DFT results

silicon (space group Fd-3m) with a substitutional thallium concentration of 1.5×10²¹ atoms/cm³ (3.12 at.%), periodic dopants in charge state q = 0, undoped lattice parameters from r2SCAN, w/o SOC by HSE06 on r2SCAN geometries (remark: not checked against measurements) => number of free holes per dopant atom 1, calculated band gap of the pristine host 1.142 eV
amorphous InGaZnO4, In atom (bonded to 5 O; 3.46 Å from the defect) at interstitial H (charge +1; as a hydroxyl; nearest metals Ga at 2.4 Å, Zn at 2.5 Å, In at 2.7 Å, Ga at 2.8 Å and In at 3.1 Å) by r²SCAN (remark: not checked against measurements; a learned potential made the glass; without the cell's charged background, about 0.2 eV higher per unit of positive charge; with the core hole its sign may differ) => In 1s BE shift (initial state only) vs. mean In BE of the defect-free film 0.25 eV, defect-induced initial-state shift in the In 1s binding energy of the same atom 0.01 eV
single Ir adatom on freestanding 1H-MoS2 monolayer with a vertical O_S + O_S substitutional pair by r2SCAN+rVV10 (remark: this method missed its lab check) => transition-state energy for penetration relative to the free atom 0.38 eV, transition-state energy of through-layer migration, bulk iridium as reference 7.96 eV, ΔE_TS for passing through the sheet (ref. adatom on pristine sheet) 3.58 eV
silicon dangling bond back-bonded to three oxygen atoms near the interface of SiO2 with Si0.75Ge0.25(110) coherently strained to Si, 4.3 Å into the amorphous SiO2 from interface 2, total charge 0, reaction: Si• + H2O → Si-OH + H by HSE (remark: one path at one site in one model; an end point may not be fully relaxed; not checked against measurements) => E_a (forward) 0.23 eV, reverse barrier 0.83 eV, ΔE = E_final − E_initial -0.60 eV
crystalline InGaZnO4 (R3m) containing 7.7×10²⁰ cm⁻³ of substitutional Ti on 6.25% of the Zn positions, Ga and Zn on separate crystal planes, periodically arranged neutral dopants, cell fixed to the undoped r2SCAN one, spin-orbit interaction omitted by TASK on r2SCAN geometries (remark: not checked against measurements) => mean energy of the fourth-lowest Ti d level in the conduction band (above the valence band edge) 5.97 eV, bottom of the fourth-lowest Ti d level in the conduction band (above the valence band edge) 5.82 eV, top of the fourth-lowest Ti d level in the conduction band (above the valence band edge) 6.18 eV, filling of the fourth-lowest Ti d level in the conduction band 0.0 %, share on Ti of the fourth-lowest Ti d level in the conduction band 40 %
gas-phase EI fragmentation pathway AlH(OH) + e⁻ → [AlH]⁺ + OH + 2e⁻ by ωB97M-V//ωB97X-D3(BJ) (remark: not checked against measurements) => thermodynamic energy threshold E_thr at 0 K 12.07 eV
Si-terminated NbSi2(10-12) slab with adsorbed cyclo[CH(SiCl2)CHCHCHCH] by rev-vdW-DF2 => Si-C bond length of the adsorbed species 1.91 Å, length of the longest C-C bond within the adsorbed species 1.55 Å
dissociative ionization of gaseous GeH2(OH) into GeH(OH) + H⁺ + 2 e⁻ by electron impact by r2SCAN-D4//ωB97X-D3(BJ) (remark: not checked against measurements) => thermodynamic energy threshold E_thr at 0 K 15.53 eV